DFT results

rigid-ion Morse (force field) run on SrZnO2 (space group Pnma), (001) surface, 5.6 Å film finished: surface energy = 1.08 J/m2
Stillinger-Weber (force field) run on ordered Zn0.75Hg0.25S0.5Te0.5 (space group #156) finished: bulk modulus = 80 GPa